Simulation summary

## Rb2Al2Sb2O7 [P-3m1]
r²SCAN results
conduction-band density of states effective mass: 1.21 mₑ
minimum directional electron effective mass: 0.62 mₑ
electron effective mass in the heaviest direction: 1.31 mₑ
CB to CB+1 separation ΔE at the CBM k-point: 1.60 eV
valence-band DOS effective mass: 11.41 mₑ
smallest principal effective mass of holes: 3.01 mₑ

## Tl2Ge4O9 [P63/m]
r²SCAN results
conduction-band density of states effective mass: 0.82 mₑ
minimum directional electron effective mass: 0.38 mₑ
electron effective mass in the heaviest direction: 1.20 mₑ
CB to CB+1 separation ΔE at the CBM k-point: 0.84 eV
valence-band DOS effective mass: 3.51 mₑ
smallest principal effective mass of holes: 1.47 mₑ

## half-Heusler HfCoSb [F-43m]
r²SCAN results
conduction-band density of states effective mass: 3.67 mₑ
minimum directional electron effective mass: 1.30 mₑ
electron effective mass in the heaviest direction: 1.30 mₑ
CB to CB+1 separation ΔE at the CBM k-point: 1.11 eV
valence-band DOS effective mass: 6.53 mₑ
smallest principal effective mass of holes: 1.21 mₑ

## chalcopyrite AgAlTe2
r2SCAN+rVV10 results
conduction-band density of states effective mass: 0.14 mₑ
minimum directional electron effective mass: 0.14 mₑ
electron effective mass in the heaviest direction: 0.15 mₑ
CB to CB+1 separation ΔE at the CBM k-point: 0.48 eV
valence-band DOS effective mass: 0.59 mₑ
smallest principal effective mass of holes: 0.41 mₑ

## PtGeSe [Pca2_1]
r2SCAN+rVV10 results
conduction-band density of states effective mass: 0.48 mₑ
minimum directional electron effective mass: 0.16 mₑ
electron effective mass in the heaviest direction: 0.26 mₑ
CB to CB+1 separation ΔE at the CBM k-point: 0.63 eV
valence-band DOS effective mass: 1.00 mₑ
smallest principal effective mass of holes: 0.25 mₑ

## AsSeI [P2_1/c]
r2SCAN+rVV10 results
conduction-band density of states effective mass: 0.91 mₑ
minimum directional electron effective mass: 0.36 mₑ
electron effective mass in the heaviest direction: 1.35 mₑ
CB to CB+1 separation ΔE at the CBM k-point: 0.01 eV
valence-band DOS effective mass: 3.40 mₑ
smallest principal effective mass of holes: 1.49 mₑ

## TlAlO2 [R32]
r²SCAN results
conduction-band density of states effective mass: 3.00 mₑ
minimum directional electron effective mass: 0.43 mₑ
electron effective mass in the heaviest direction: 4.55 mₑ
CB to CB+1 separation ΔE at the CBM k-point: 1.66 eV
valence-band DOS effective mass: 1.44 mₑ
smallest principal effective mass of holes: 1.03 mₑ

## ScTeCl [C2/m]
r2SCAN+rVV10 results
conduction-band density of states effective mass: 4.19 mₑ
minimum directional electron effective mass: 0.79 mₑ
electron effective mass in the heaviest direction: 10.27 mₑ
CB to CB+1 separation ΔE at the CBM k-point: 0.12 eV
valence-band DOS effective mass: 2.06 mₑ
smallest principal effective mass of holes: 0.26 mₑ

## scheelite CaWO4
r²SCAN results
conduction-band density of states effective mass: 3.74 mₑ
minimum directional electron effective mass: 3.10 mₑ
electron effective mass in the heaviest direction: 6.27 mₑ
CB to CB+1 separation ΔE at the CBM k-point: 0.46 eV
valence-band DOS effective mass: 6.40 mₑ
smallest principal effective mass of holes: 2.26 mₑ

## FeOCl-type ZrNI
r2SCAN+D4 results
conduction-band density of states effective mass: 1.24 mₑ
minimum energy separation to the next conduction band for states near the CBM: 1.68 eV
minimum directional electron effective mass: 0.31 mₑ
CB to CB+1 separation ΔE at the CBM k-point: 1.79 eV
valence-band DOS effective mass: 0.75 mₑ
minimum energy spacing between the highest and second-highest valence bands near the band edge: 0.15 eV

## Rb2HfI6 [P4/mnc]
r2SCAN+rVV10 results
conduction-band density of states effective mass: 4.55 mₑ
minimum directional electron effective mass: 0.87 mₑ
electron effective mass in the heaviest direction: 1.95 mₑ
CB to CB+1 separation ΔE at the CBM k-point: 0.00 eV
valence-band DOS effective mass: 3.04 mₑ
smallest principal effective mass of holes: 0.94 mₑ

## Hg4SiO4 [I4_1/a]
r²SCAN results
conduction-band density of states effective mass: 0.37 mₑ
minimum directional electron effective mass: 0.33 mₑ
electron effective mass in the heaviest direction: 0.52 mₑ
CB to CB+1 separation ΔE at the CBM k-point: 1.13 eV
valence-band DOS effective mass: 4.85 mₑ
smallest principal effective mass of holes: 1.41 mₑ

## Tl4SnS3 [I4cm]
r2SCAN+rVV10 results
conduction-band density of states effective mass: 0.72 mₑ
minimum directional electron effective mass: 0.22 mₑ
electron effective mass in the heaviest direction: 0.47 mₑ
CB to CB+1 separation ΔE at the CBM k-point: 0.37 eV
valence-band DOS effective mass: 0.46 mₑ
smallest principal effective mass of holes: 0.20 mₑ

## ScSeBr [Pmmn]
r2SCAN+D4 results
conduction-band density of states effective mass: 3.44 mₑ
minimum energy separation to the next conduction band for states near the CBM: 0.00 eV
minimum directional electron effective mass: 1.10 mₑ
electron effective mass in the heaviest direction: 2.62 mₑ
CB to CB+1 separation ΔE at the CBM k-point: 0.00 eV
valence-band DOS effective mass: 1.21 mₑ

## paraelectric SrBi2Ta2O9 [I4/mmm]
r²SCAN results
conduction-band density of states effective mass: 1.09 mₑ
minimum directional electron effective mass: 0.34 mₑ
electron effective mass in the heaviest direction: 7.56 mₑ
CB to CB+1 separation ΔE at the CBM k-point: 0.02 eV
valence-band DOS effective mass: 5.47 mₑ
smallest principal effective mass of holes: 2.98 mₑ

## In4Te4SeS [P3m1]
r2SCAN+rVV10 results
conduction-band density of states effective mass: 1.15 mₑ
minimum directional electron effective mass: 0.34 mₑ
electron effective mass in the heaviest direction: 0.76 mₑ
CB to CB+1 separation ΔE at the CBM k-point: 0.03 eV
valence-band DOS effective mass: 3.84 mₑ
smallest principal effective mass of holes: 1.02 mₑ

## Ra3SnS4 [R3m]
r2SCAN+rVV10 results
conduction-band density of states effective mass: 0.74 mₑ
minimum directional electron effective mass: 0.42 mₑ
electron effective mass in the heaviest direction: 0.78 mₑ
CB to CB+1 separation ΔE at the CBM k-point: 0.36 eV
valence-band DOS effective mass: 0.59 mₑ
smallest principal effective mass of holes: 0.53 mₑ

## CdSb [Pbca]
r2SCAN+rVV10 results
conduction-band density of states effective mass: 0.64 mₑ
minimum directional electron effective mass: 0.15 mₑ
electron effective mass in the heaviest direction: 0.18 mₑ
CB to CB+1 separation ΔE at the CBM k-point: 0.55 eV
valence-band DOS effective mass: 0.44 mₑ
smallest principal effective mass of holes: 0.13 mₑ
experiment: electron mass = 0.15 m_e (density-of-states), hole mass = 0.1 m_e (300 K)

## PbY4Ge3O14 [R-3m]
r²SCAN results
conduction-band density of states effective mass: 0.48 mₑ
minimum directional electron effective mass: 0.46 mₑ
electron effective mass in the heaviest direction: 0.58 mₑ
CB to CB+1 separation ΔE at the CBM k-point: 1.88 eV
valence-band DOS effective mass: 6.95 mₑ
smallest principal effective mass of holes: 1.30 mₑ

## Li2O2 [P-62m]
r²SCAN results
conduction-band density of states effective mass: 3.13 mₑ
minimum directional electron effective mass: 0.28 mₑ
electron effective mass in the heaviest direction: 13.95 mₑ
CB to CB+1 separation ΔE at the CBM k-point: 0.23 eV
valence-band DOS effective mass: 3.92 mₑ
smallest principal effective mass of holes: 1.38 mₑ

## AgInS2 [R-3m]
r2SCAN+rVV10 results
conduction-band density of states effective mass: 1.13 mₑ
minimum directional electron effective mass: 0.34 mₑ
electron effective mass in the heaviest direction: 0.45 mₑ
CB to CB+1 separation ΔE at the CBM k-point: 3.12 eV
valence-band DOS effective mass: 5.19 mₑ
smallest principal effective mass of holes: 0.35 mₑ

## LiYAg2P2 [P-3m1]
r2SCAN+rVV10 results
conduction-band density of states effective mass: 0.775 mₑ
minimum directional electron effective mass: 0.14 mₑ
electron effective mass in the heaviest direction: 0.358 mₑ
CB to CB+1 separation ΔE at the CBM k-point: 1.92 eV
valence-band DOS effective mass: 0.422 mₑ
smallest principal effective mass of holes: 0.138 mₑ

## Lu2CdSe4 [Fd-3m]
r2SCAN+rVV10 results
conduction-band density of states effective mass: 0.20 mₑ
minimum directional electron effective mass: 0.21 mₑ
electron effective mass in the heaviest direction: 0.21 mₑ
CB to CB+1 separation ΔE at the CBM k-point: 1.33 eV
valence-band DOS effective mass: 1.92 mₑ
smallest principal effective mass of holes: 0.78 mₑ

## LiBaP [P6_3/mmc]
r2SCAN+rVV10 results
conduction-band density of states effective mass: 1.29 mₑ
minimum directional electron effective mass: 0.40 mₑ
electron effective mass in the heaviest direction: 0.61 mₑ
CB to CB+1 separation ΔE at the CBM k-point: 0.32 eV
valence-band DOS effective mass: 0.80 mₑ
smallest principal effective mass of holes: 0.51 mₑ

## CaHgO2 [R-3m]
r2SCAN+rVV10 results
conduction-band density of states effective mass: 0.92 mₑ
minimum directional electron effective mass: 0.42 mₑ
electron effective mass in the heaviest direction: 0.90 mₑ
CB to CB+1 separation ΔE at the CBM k-point: 3.85 eV
valence-band DOS effective mass: 2.76 mₑ
smallest principal effective mass of holes: 0.91 mₑ

## MgCd(OH)4 [P-3m1]
r2SCAN+rVV10 results
conduction-band density of states effective mass: 0.42 mₑ
minimum directional electron effective mass: 0.36 mₑ
electron effective mass in the heaviest direction: 0.60 mₑ
CB to CB+1 separation ΔE at the CBM k-point: 2.63 eV
valence-band DOS effective mass: 8.10 mₑ
smallest principal effective mass of holes: 2.20 mₑ

## hexagonal Na3Sb
r2SCAN+rVV10 results
conduction-band density of states effective mass: 0.12 mₑ
minimum directional electron effective mass: 0.12 mₑ
electron effective mass in the heaviest direction: 0.13 mₑ
CB to CB+1 separation ΔE at the CBM k-point: 1.59 eV
valence-band DOS effective mass: 2.92 mₑ
smallest principal effective mass of holes: 1.08 mₑ

## LuOI [P4/nmm]
r2SCAN+D4 results
conduction-band density of states effective mass: 4.38 mₑ
minimum energy separation to the next conduction band for states near the CBM: 0.00 eV
minimum directional electron effective mass: 1.57 mₑ
electron effective mass in the heaviest direction: 4.84 mₑ
CB to CB+1 separation ΔE at the CBM k-point: 0.00 eV
valence-band DOS effective mass: 3.90 mₑ

## NaMn2AuAs2 [I4mm]
r2SCAN+rVV10 results
conduction-band density of states effective mass: 1.36 mₑ
minimum directional electron effective mass: 0.54 mₑ
electron effective mass in the heaviest direction: 2.51 mₑ
CB to CB+1 separation ΔE at the CBM k-point: 1.08 eV
valence-band DOS effective mass: 0.71 mₑ
smallest principal effective mass of holes: 0.30 mₑ

## SrPb2S3 [P-3m1]
r²SCAN results
conduction-band density of states effective mass: 0.31 mₑ
minimum directional electron effective mass: 0.23 mₑ
electron effective mass in the heaviest direction: 0.71 mₑ
CB to CB+1 separation ΔE at the CBM k-point: 1.45 eV
valence-band DOS effective mass: 0.34 mₑ
smallest principal effective mass of holes: 0.31 mₑ

## BaPb4Se5 [I4/m]
r2SCAN+rVV10 results
conduction-band density of states effective mass: 0.95 mₑ
minimum directional electron effective mass: 0.16 mₑ
electron effective mass in the heaviest direction: 0.45 mₑ
CB to CB+1 separation ΔE at the CBM k-point: 0.72 eV
valence-band DOS effective mass: 1.97 mₑ
smallest principal effective mass of holes: 0.29 mₑ

## BiI2Br [Pnma]
r2SCAN+D4 results
conduction-band density of states effective mass: 1.20 mₑ
minimum energy separation to the next conduction band for states near the CBM: 0.00 eV
minimum directional electron effective mass: 0.25 mₑ
electron effective mass in the heaviest direction: 2.06 mₑ
CB to CB+1 separation ΔE at the CBM k-point: 0.08 eV
valence-band DOS effective mass: 3.79 mₑ